Calculated properties

At the PBE0-D3(BJ)//ωB97X-D3(BJ) level, the gas-phase dissociative ionization e⁻ + TaO(OMe) → Ta(OMe) + O⁺ + 2 e⁻ (remark: not checked against measurements) shows a 0 K thermochemical threshold energy of 21.90 eV.

At the B2GP-PLYP-D3(BJ)//ωB97X-D3(BJ) level, SnF(OH)⁻ formation by electron attachment to gas-phase SnF2(OH) with loss of a neutral fluorine atom (remark: not checked against measurements) shows a 0 K thermochemical threshold energy of 1.86 eV.

According to B2GP-PLYP-D3(BJ)//ωB97X-D3(BJ), the gas-phase dissociative ionization e⁻ + CH3CF2 → CH2=CF2 + H⁺ + 2 e⁻ (parent molecule: 1,1-difluoroethyl radical) (remark: not checked against measurements) has a 0 K thermochemical threshold energy of 15.27 eV.

According to ωB97M-V//ωB97X-D3(BJ), the gas-phase ion-pair formation e⁻ + HCNH → NH⁻ + CH⁺ + e⁻ (parent molecule: iminomethyl radical) (remark: not checked against measurements) has a 0 K thermochemical threshold energy of 17.34 eV.

According to PBE0-D3(BJ)//ωB97X-D3(BJ), the gas-phase ion-pair formation e⁻ + AlMe2(iPr) → AlMe(iPr)⁺ + CH3⁻ + e⁻ (remark: not checked against measurements) has a 0 K thermochemical threshold energy of 9.51 eV.

According to B2GP-PLYP-D3(BJ)//ωB97X-D3(BJ), the gas-phase dissociative electron attachment e⁻ + SiHBr2I → SiHBr2 + I⁻ (remark: not checked against measurements) has a 0 K thermochemical threshold energy of 0.13 eV.

According to B2GP-PLYP-D3(BJ)//ωB97X-D3(BJ), the electron-impact fragmentation of CH3 gas into the cation CH2⁺ and the atomic anion H⁻ (remark: not checked against measurements) has a 0 K thermochemical threshold energy of 14.41 eV.

At the r2SCAN-D4//ωB97X-D3(BJ) level, the gas-phase dissociative ionization e⁻ + SiH3(NsBu2) → SiH2(NsBu2)⁺ + H + 2 e⁻ (remark: not checked against measurements) shows a 0 K thermochemical threshold energy of 9.60 eV.